DFT results

* unmodified niobium (110), ordered monolayer of the carboxylic acid C13H26O2 (R-COOH → RCOO* + ½ H2, R = dodecyl), grafting density 3.72 molecules/nm², 2 per simulation cell: rev-vdW-DF2 (remark: not checked against measurements; a carboxylate has bent over, and binds through its carbon too) grafting energy per molecule from the vapour onto the ungrafted surface (favourable when negative) -4.20 eV, energy change per unit area on reaction of the gas with the uncoated surface (negative if energy is released) -15.6 eV/nm²
* hexagonal GaN, Zn-F pair (Zn(Ga)–Fᵢ), charge -1, spin 1/2, about Cs symmetry, nucleus: Ga with 4 N at 1.89 to 1.96 Å, 1.89 Å from the atom with the most spin: DD-PBE0 on HSE06 geometries (remark: the isotropic part lacks core polarization) Fermi contact term for ⁶⁹Ga -97.8 MHz, ⁶⁹Ga anisotropic hyperfine parameter b (A∥ = a + 2b) 2.58 MHz
* the reaction RhCl(PF3)2* + H* → Rh(PF3)2* + HCl* on Rh(111) precovered with 5.1 H per nm², 1.57 nm² cell: harmonic transition-state theory on r2SCAN+rVV10//rev-vdW-DF2 (remark: the same calculation in rev-vdW-DF2 missed its lab check on clean surfaces' barriers; it may split as it lands; the barrier may be too low, as DFT didn't follow the whole path; DFT didn't follow the whole path; the slab's lower magnetic state isn't used; may be too fast, as any rise to the separated fragments isn't counted) log10 of the forward rate constant in s⁻¹ at 200 °C, per site at unit coverages -4.8, log10 of the forward rate constant in s⁻¹ at 300 °C, per site at unit coverages -1.3, log10 of the forward rate constant in s⁻¹ at 400 °C, per site at unit coverages 1.2
* polar orthorhombic Hf₀.₅Zr₀.₅O₂ (S.G. 29, Pca21), 1.56% O site vacancies, uncompensated, (111) film, equibiaxial strain 0%, one SQS realization (Hf₁₆Zr₁₆O₆₃), lowest unconstrained path found for polarization switching in 32 f.u.: HSE06 on r2SCAN+rVV10 geometries (remark: not checked against measurements; a path that begins at a vacancy wasn't tried) ferroelectric switching barrier 56.6 meV per formula unit
* amorphous In-Ga-Zn oxide (In:Ga:Zn = 1:1:2), Zn atom (bonded to 4 O; 3.52 Å from the defect) at an O vacancy holding one H (charge -1; as H on metal; the missing O was bonded to 1 In, 1 Ga and 2 Zn; nearest metals In at 2.0 Å, Zn at 2.0 Å, Zn at 2.1 Å, Ga at 2.2 Å and Zn at 3.4 Å): r2SCAN (remark: such values missed their lab check; a learned potential made the glass; metals trap two of the electrons, and in HSE06 such forms are almost never as stable as charge +1) QCC C_Q for Zn-67 16.0 MHz, quadrupolar asymmetry parameter ηQ 0.61
* wurtzite CdSe (P63mc) with Br on 1.39% of the Se sites (2.4×10²⁰ cm⁻³), periodic array of neutral dopants, at the undoped r2SCAN+rVV10 lattice: r2SCAN (remark: the same calculation in HSE06 missed its lab check) spin–orbit coupling (SOC) correction to the optical mass for rigid-band filling of the pure host to the same electron density 0.0 %
* a-Ga-Zn-O (cation ratio Ga:Zn = 5:1), Ga atom (bonded to 4 O; 3.21 Å from the defect) at an O vacancy holding one H (charge -1; as H on metal; the missing O was bonded to 3 Ga; nearest metals Ga at 1.5 Å, Ga at 1.5 Å, Ga at 1.8 Å, Ga at 3.3 Å and Ga at 3.5 Å): LAK on r2SCAN geometries (remark: such values missed their lab check; a learned potential made the glass; metals trap two of the electrons) ⁷¹Ga quadrupolar coupling constant C_Q 13.1 MHz
* bilayer of BiTeCl (Te-Bi-Cl from the bottom) on BiTeCl (Cl-Bi-Te from the bottom) in AcB AcB stacking, atomic planes listed from the bottom, A/B/C for anions and a/b/c for cations: LDA (remark: not checked against measurements) stacking energy relative to AcB CbA -30.34 meV per unit cell, vertical distance between the nearest atomic planes of adjacent layers 2.882 Å, interlayer shear mode (SM) frequency for rigid layers 19.8 cm⁻¹, wavenumber of the rigid-layer breathing mode 27.2 cm⁻¹
* alpha-quartz SiO₂ (P3₂21, trigonal), Hf-F pair (Hf(Si)–Fᵢ), total magnetic moment 0 μB for q = +1 and 1 μB for q = 0, metastable configuration at q = +1: HSE06 + one-dimensional multiphonon theory (remark: the same atoms are lower as another defect; one vibration describes it poorly; from an extrapolated curve; other routes probably dominate; such values missed their lab check badly, and real capture can be far faster) σn (direct multiphonon, 300 K, q = +1) 2.6e-19 cm², σn (direct multiphonon, 150 K, q = +1) 2.3e-20 cm², σn (direct multiphonon, 450 K, q = +1) 2.4e-18 cm², direct multiphonon rate coefficient for electron capture at T = 300 K into the defect with initial charge q = +1 4.4e-12 cm³/s, apparent activation energy for thermally activated electron capture, from σn(T) near 300 K, capture at charge +1 0.13 eV
* β-ZrF₄(100) with one additional formula unit of ZrF₄, ligand transfer F* + Sn(acac)2 → acac* + SnF(acac), which hands acac to the added Zr atom (originally bonded to 6 F), lateral cell area of 1.54 nm²: rev-vdW-DF2//r2SCAN+rVV10 (remark: not checked against measurements; crowded by its periodic images) pre-reaction adsorption energy, negative for a bound state -1.57 eV
* NaCl-type MgO with 4 Zn substituted for Mg per 16 formula units, one quasi-random cell, stress-free, space group Fmm2, pseudocubic axes a ≤ b ≤ c: PBEsol (remark: the same calculation in r2SCAN+rVV10 missed its lab check) a-axis soft-mode frequency 375 cm⁻¹, soft-mode frequency along the b axis 375 cm⁻¹, soft-mode frequency along the c axis 357 cm⁻¹, proportion of the ionic dielectric response along a arising from the soft phonon 0.25, relative contribution of the soft mode to the lattice dielectric constant along b 0.25, soft-mode fraction of the ionic dielectric tensor component ε_ion,cc 0.34
* isolated Br atom on unsupported graphene with a DV defect: r2SCAN+rVV10 (remark: r2SCAN+rVV10 missed the one such barrier measured; bonds of the sheet break open) energy of the penetration transition state with respect to the isolated atom 0.81 eV, energy relative to ½ Br₂ at the transition state for passing through 1.97 eV, energy relative to an adatom on the pristine sheet, at the transition state for passing through 1.55 eV
* HF₂⁻-mediated Sn–O bond scission in the SnO₂ model cluster Sn(OH)₃-OSn(OH)₃ in water, 4 additional explicit waters, etchant concentration 1 mol/L, via initial coordination of the entering group to the metal: ωB97M-V/SMD//B3LYP-D4 (remark: this method missed its lab check; the metal has fewer neighbors than in many solids, so may react far more easily than its film; the metal may hold too few waters; ωB97M-V's barriers on metals are below measured ones; forms with a further bridge, which can be much lower, were left out) gas-phase electronic contribution to ΔG‡ at 25 °C 14.0 kJ/mol, implicit solvation term in ΔG‡ (25 °C) 40.2 kJ/mol, vibrational zero-point term in the activation Gibbs energy at T = 25 °C -0.3 kJ/mol, thermal correction to ΔH‡ at 25 °C (ZPE not included) -0.1 kJ/mol, entropic contribution (−TΔS‡) to the Gibbs free energy of activation at 25 °C -1.6 kJ/mol
* ordered Ga₀.₁₂₅Al₀.₈₇₅N (Cm, monoclinic), substitutional Pt impurity at the Ga site, chemically ordered alloy: r2SCAN with HSE06 band edges (remark: spin-orbit coupling matters here, and is left out; less sure for a partly filled d or f shell; a charge may not be stable; an unsure finite-size correction; the host's gap may be too narrow) (2+/3+) level relative to the valence band maximum 0.10 eV, (2+/3+) level's depth below the conduction band minimum 5.12 eV
* GaN (hexagonal, P63mc) with 2.78% Mn occupancy on the Ga site (1.2×10²¹ cm⁻³), periodic impurity array (q = 0), undoped r2SCAN latt. params., site sym. 3m, w/o SOC: TASK on r2SCAN geometries (remark: not checked against measurements) total magnetization per dopant atom 4 μ_B, on-site magnetic moment of manganese 3.89 μ_B, magnetic moment μNN on the neighbors of Mn -0.22 μ_B
* TaN (P-6m2, hexagonal), Sᵢ migration, stable configuration: substitutional S on the N sublattice plus the ejected N atom: r2SCAN+rVV10 on rescaled r2SCAN geometries (remark: not checked against measurements; the small cell strains the interstitial, raising its energy; the small cell strains the saddle, raising its energy; a lower path may have been missed) classical energy barrier to three-dimensional migration (no ZPE) 6.21 eV, migration energy Em for three-dimensional diffusion including r2SCAN ZPE 6.20 eV
* HfO2 (Pca21), F on O's site next to Ti on Hf's site, charge -1, spin 1, on the O site with 3 Hf at a mean 2.10 Å, about C1 symmetry, nucleus: O with 3 Hf at 2.10 to 2.16 Å and 1 Ti at 2.19 Å, 2.19 Å from the atom with the most spin: HSE06 (remark: the electron may be partly the host's own) ¹⁷O principal hyperfine coupling constant (smallest in magnitude) -1.09 MHz, intermediate-magnitude principal value of the ¹⁷O hyperfine tensor 1.66 MHz, largest-magnitude principal value of the ¹⁷O hyperfine tensor 2.86 MHz, core correction A1c to the ¹⁷O Fermi-contact hyperfine coupling 0.53 MHz
* Al₃Hf (I4/mmm, tetragonal), Hf self-interstitial, Strukturbericht D0_22: r2SCAN (remark: this method missed its lab check on diffusion in compounds; its lowest form is Hf on Al's site plus Al interstitial; a lower path may exist) transition-state energy for migration along the c axis, referenced to the unreconstructed defect 1.42 eV
* α-Al₂O₃, Cl-Zn pair (Cl(O)–Zn(Al)), charge +1, spin 1/2, about C1 symmetry, nucleus: Zn with 3 O at 1.84 to 1.90 Å and 1 Cl at 2.41 Å, part of the defect, 2.77 Å from the atom with the most spin: DD-PBE0 on HSE06 geometries ⁶⁷Zn quadrupolar coupling constant CQ 54.0 MHz, integrated spin magnetization in the atom's Voronoi volume 0.003 electrons
* a-In-Ga-O (cation ratio In:Ga = 1:2), Ga atom (bonded to 4 O; 3.66 Å from the defect) at an O vacancy (charge +2; the missing O was bonded to 3 Ga; nearest metals Ga at 2.2 Å, Ga at 2.6 Å, Ga at 2.6 Å, Ga at 3.1 Å and Ga at 3.2 Å): HSE06 on r2SCAN geometries (remark: such values missed their lab check; a learned potential made the glass; includes a lasting rearrangement of the glass) ⁷¹Ga quadrupolar coupling constant C_Q 34.1 MHz
* the reaction SiH3Cl* → SiH2Cl* + H* on Ni/Si-terminated NiSi(111) precovered with 1.9 (EtCp) per nm², 1.54 nm² cell: harmonic transition-state theory on RPBE//rev-vdW-DF2 (remark: no saddle, as the path falls straight to the products) log10 of the reverse rate constant in s⁻¹ at 300 °C, per site at unit coverages 0.4, base-10 logarithm of the reaction probability per incident gas molecule at 300 °C, if not blocked by the layer -6.6
* Ir(111) (clean), band of the rock of CH3 bonded to N (the highest in wavenumber of 3 such; one mode per cell) at the reacting site before the step SiMe3* → SiMe2* + Me* (earlier: SiMe3(NMe2) dissociates at its bond to NMe2), lateral cell size 1.0 nm²: rev-vdW-DF2 (remark: not checked against measurements) integrated IR absorption intensity per cell, polarised along the surface normal 0.6 km/mol
* reaction Ru(dmbd)(CO)3* → Ru(dmbd)(CO)2* + CO* on Al-terminated RuAl(100) precovered with 14.9 Al per nm², 1.61 nm² cell, dmbd: 2,3-dimethylbutadiene: optB88-vdW//rev-vdW-DF2 (remark: the same calculation in rev-vdW-DF2 missed its lab check on clean surfaces' barriers; the surface itself rearranges; an adsorbed state may be short-lived; the saddle has no imaginary mode on a rigid slab; the layer is metastable; the saddle is mainly another motion than the bond's breaking) ETS − EIS, with the adsorbed reactant as initial state 0.83 eV
* reaction of [La(C₂H₄NO₂)(H₂O)₈]²⁺ with C₂H₄NO₂⁻ in water to give [La(C₂H₄NO₂)₂(H₂O)₅]⁺ and 3 H₂O, ligand, in any protonation state: glycinate: r2SCAN-D4/SMD//B3LYP-D4 with no outer waters (remark: the same calculation in ωB97M-V/SMD missed its lab check; the method's mean absolute error on like measurements is 10.1 log units) decadic logarithm of the complexation constant at 25 °C 7.8
* monoclinic Ga₂O₃, Be-Sn pair (Be(Ga)–Sn(Ga)), charge +1, spin 1/2, on the Ga site with 4 O at a mean 1.84 Å and the Ga site with 6 O at a mean 2.00 Å, about Cs symmetry, nucleus: O with 1 Be at 1.59 Å and 2 Ga at 1.83 to 1.94 Å, 2.68 Å from the atom with the most spin, mean of 2 alike: HSE06 ¹⁷O hyperfine coupling (Axx + Ayy + Azz)/3 -3.15 MHz, anisotropic part b of the ¹⁷O hyperfine interaction (A∥ = a_iso + 2b) -4.31 MHz, quadrupolar coupling constant χ of oxygen-17 5.53 MHz, electric field gradient asymmetry parameter 0.44, integrated spin magnetization in the atom's Voronoi volume 0.022 electrons, atomic s spin population ρs (PAW sphere) 0.001 electrons
* first transition state in the aqueous cleavage of the Ge-Ge bond of GeH2(OH)-GeH3 (a cluster model of germanium) by water (helped by NH3), 3 further explicit waters, etchant at 1 mol/L, associative path; at this point: Ge-O forms and H transfer: B3LYP-D4/C-PCM Ge-Ge bond distance (bond to the leaving group) 2.431 Å, modulus of the imaginary frequency ωi 772 cm⁻¹, incipient Ge–O bond length 2.406 Å, ∠(incoming group···central atom–leaving group) 84 °
* β-Si3N4(0001) with 6.0 NH2 and 6.0 NH per nm², band of the symmetric N-H stretch of NH2 bonded to Hf (the lower in wavenumber of 2 such; one mode per cell) at the reacting site after the step N-HfCl2(NH2)* + NH3 → N-HfCl(NH2)2* + HCl (earlier: HfCl4 binds at N-H and loses Cl as HCl, then NH3 replaces the grafted group's Cl with NH2, releasing HCl), 1.5 nm² cell: r2SCAN+rVV10 (remark: not checked against measurements; the product may have lower forms) integrated IR absorption intensity per cell, polarised along the surface normal 0.3 km/mol
* bare AlN(0001) with a (2×2) Al adatom reconstruction, reaction PH3(g) → PH2* + H* (dissociative adsorption; PH2 goes to the Al rest atom and H to the Al adatom) at an adatom and the nearest rest atom (bare Al and bare Al), periodic cell with a 1.00 nm² cross section: r2SCAN+rVV10 ZPVE correction to ΔE‡ referenced to the adsorbed reactants -0.13 eV, ZPE correction to the TS energy (relative to separated reactants) -0.03 eV, zero-point energy correction to the adsorption energy before reaction 0.11 eV
* wurtzite AlN with Sr on 8.33% of the cation sites and Zr on 8.33% of the cation sites, stress-free, one quasi-random Al40Sr4Zr4N48 cell, lowest unconstrained path found for polarization reversal in 48 formula units: HSE06 on r2SCAN+rVV10 geometries calculated electronic band gap (at the transition state) 3.15 eV
* a-Ga-Zn-O (cation ratio Ga:Zn = 1:5), Zn atom (with a share of the trapped electrons; neighbours O at 1.92, 1.99 and 2.26 Å; nearest metal Zn at 2.49 Å; 3.47 Å from the defect) at interstitial H (charge -1; as a hydroxyl; nearest metals Zn at 2.4 Å, Zn at 2.4 Å, Zn at 2.5 Å, Ga at 2.6 Å and Zn at 2.8 Å): LAK on r2SCAN geometries (remark: such values missed their lab check; a learned potential made the glass; metals trap two of the electrons, and in HSE06 such forms are almost never as stable as charge +1) QCC C_Q for Zn-67 32.4 MHz, quadrupolar asymmetry parameter ηQ 0.34
* reaction Ni(Me-amd)2* → Ni(Me-amd)* + Me-amd* on Al/Ni-terminated NiAl(110) precovered with 12.2 Al per nm², 1.64 nm² cell, Me-amd: N,N'-dimethylacetamidinate: rev-vdW-DF2 (remark: this method missed its lab check on clean surfaces' barriers; the surface itself rearranges; an adsorbed state may be short-lived; the barrier may be far too high, as the top wasn't joined to the reactant; no saddle, as the path falls straight to the products; further bonds break past the saddle) maximum energy along the proposed reaction path, relative to the adsorbed reactant 0.69 eV
* the aqueous cleavage of the Si-O bond of Si(CH3)2(OH)-OSiH3 (a cluster model of a low-k organosilicate) by HF with H3PO4, 3 further explicit waters, etchant at 1 mol/L, its parts already together, an alternative to the lowest path found, associative path: PBE0-D3(BJ)/SMD//B3LYP-D4 (remark: this method missed its lab check) activation free energy at 25 °C (largest rise from the reactants or any earlier minimum) 79.0 kJ/mol